First-principles data

orthorhombic zirconium dioxide (Pca21), Ru(Zr) defect
functional: r2SCAN with HSE06 band edges
zero phonon line (hole capture at charge -1): 2.90 eV
relaxation energy (hole capture at charge -1): 0.81 eV
mean phonon energy (hole capture at charge -1): 64 meV
lower bound on the Huang Rhys factor (hole capture at charge -1): 12.5
classical barrier to nonradiative capture (hole capture at charge -1): 1.36 eV
emission peak if radiative (hole capture at charge -1): 2.10 eV

monoclinic MgTi2O10P2 (P21/c), Al(Ti) defect, under the most favorable growth conditions for the defect
functional: r2SCAN with HSE06 band edges
formation energy with Fermi level in mid gap: 1.15 eV

tetragonal InNi2FeN (P4/mmm)
functional: r2SCAN + SOC
magnetic anisotropy constant: -0.62 MJ/m³
magnetic anisotropy energy: -0.22 meV per magnetic atom

monoclinic lanthanum oxycarbonate (C2/c), T = 300 K
functional: r2SCAN
lattice thermal conductivity: 2.8 W/(m K)
isotopically pure lattice thermal conductivity: 2.8 W/(m K)
lattice thermal conductivity in 100 nm grains: 2.0 W/(m K)
lattice thermal diffusivity: 1.3 mm²/s
heat capacity weighted anharmonic linewidth percent of frequency: 2.6

TiSnO4 (I41md), Nb on Ti's site, in the growth that favours it most
functional: r2SCAN with HSE06 band edges
remark: further charges may be stable
formation energy with Fermi level in mid gap: -1.06 eV

amorphous Si50N39H11 at 2.552 g/cm³
functional: r2SCAN+rVV10
remark: a learned potential made the glass
mean coordination: 3.542

IrV3O9 (C2/c), Si on V's site, site 8f at 0.12 0.1 0.18, in the growth that favours it most
functional: r2SCAN with HSE06 band edges
remark: further charges may be stable
formation energy with Fermi level at valence band top (charge 0): 1.67 eV
formation energy with Fermi level at valence band top (charge -1): 2.13 eV

cubic ZnCo6Sc12 (Im-3)
functional: r2SCAN
mean spins by Hirshfeld partitioning (Co): 0.72 μB